FeSbTe4 in P2/m was studied in rev-vdW-DF2, where its d_min(Te–first shell) equals 2.570 Å and its distance from tellurium to the furthest atom in its first coordination sphere equals 2.597 Å.